At the DFT-r2SCAN level, monoclinic Sm2O3 (remark: 4f moments left out) shows a net magnetic moment of 0.00 μB/atom.
According to DFT-r2SCAN, a Ba3Ca3IrGa2(10-10) slab in P-62m, hexagonal has a surface energy of 0.49 J/m2.
According to DFT-r2SCAN, Na3Ca2TaO6 in Fddd, orthorhombic has a calculated band gap of 4.83 eV.
At the DFT-r2SCAN level, a Fe5Co4Si(10-17) slab in R-3m, rhombohedral shows a surface energy of 2.67 J/m2.
At the DFT-r2SCAN level, a Sr3Zn2Sc2As2O5(105) slab in I4/mmm, tetragonal shows a surface energy of 0.85 J/m2.
At the DFT-r2SCAN level, a neutral Se vacancy in Sr10As2Se7 in C2/m shows a change of the net moment by a vacancy of 0.00 μB.
According to DFT-r2SCAN, SrCu2O2 in Immm, orthorhombic has a volume of 19.9 Å³/atom.
Experimentally, CaCrO3 (Pnma) has a bulk modulus of 189 GPa (perovskite, 298 K, high-pressure x-ray diffraction). According to r²SCAN+U, orthorhombic perovskite CaCrO3 has a bulk modulus of 194 GPa.
According to DFT-r2SCAN, Ti2Cd4N in P-3m1, trigonal has a formation energy of -0.65 eV/atom.
According to DFT-r2SCAN, the (011) surface of Sr4La5In5Ta2O24 in P1 has a surface energy of 1.08 J/m2.
According to DFT-HSE06, KV2Mo2O8(AsO4) in P212121 has a calculated least direct gap of 2.59 eV and a calculated band gap with spin-orbit coupling of 2.57 eV.
According to LAK, Mg12Be12Al3Si22P47 in P1, triclinic has a calculated band gap of 0.69 eV.
According to DFT-r2SCAN, ordered CsIn0.5Al0.5F3 in Fm-3m, cubic has a volume of 18.3 Å³/atom.
At the DFT-r2SCAN level, Sr3YScO6 in R-3c, rhombohedral shows a bulk modulus of 103 GPa.
At the DFT-r2SCAN level, LuPuO4 in I41/amd shows a largest atomic moment of 2.92 μB, a magnetisation of 0.48 T and a lead of parallel spins over the best other order of 9 meV per magnetic atom.
According to r²SCAN+rVV10, the (101) surface of K2NiF4-type Ca2GeO4 in I4/mmm has a surface energy of 1.46 J/m2.
According to DFT-r2SCAN, ZnGe2Te in P-3m1, trigonal has a volume of 26.1 Å³/atom.
At the DFT-r2SCAN level, Li2Pt8Cu5 in P2/m shows a density of 15.26 g/cm³, an energy above competing phases of 36 meV/atom, a cohesive energy of 4.83 eV/atom and a states at Fermi level of 0.42 per eV per atom.
According to DFT-r2SCAN, Y4MgGeSi2 in I4/mcm, tetragonal has a volume of 23.3 Å³/atom.
According to DFT-r2SCAN, MgS2O7 in P-1, triclinic has a volume of 13.5 Å³/atom.
According to r²SCAN+U, KFeSi3O8 in P3, trigonal has a formation energy of -2.73 eV/atom.
At the r²SCAN+rVV10 level, Mg8MoCd7Sn15BAs32 in P1 shows a density of 5.07 g/cm³, an energy above competing phases of 60 meV/atom, a cohesive energy of 3.15 eV/atom and a states at Fermi level of 0.00 per eV per atom.
According to HSE06+D3, Ag2HgGeSe3S in Cm, monoclinic has a net magnetic moment of 0.00 μB/atom.
According to DFT-r2SCAN, La3InO6 in R-3, rhombohedral has an electronic permittivity by r2SCAN of 4.05.